Simulation summary

crystal & theory & remark & bond dissociation energy at 0 K [eV] \\
\hline
gas-phase dissociation MgCl(NMe2) → MgCl + NMe2 & r2SCAN-D4//ωB97X-D3(BJ) & not checked against measurements & 2.54 \\